HSE06 ΔSCF on r2SCAN+rVV10 geometries gives a Ti atom (in C3H9O3Ti; bonded to 3 O, and to 2 O of the surface) of the adsorbed product of the step O-H* + Ti(OMe)4 → O-Ti(OMe)3* + MeOH on (001)-oriented anatase TiO₂ after surface hydroxylation (4.7 × 10¹⁴ terminal OH groups/cm²) (areal coverage of 0.78 per square nanometer) (remark: not checked against measurements; the real surface's full reconstruction is left out; the product may have lower forms; less sure for a transition metal in a compound) a core-level Ti 2p3/2 binding-energy shift (relative to Ti bonded to 4 O in gaseous Ti(OMe)4) of 0.48 eV.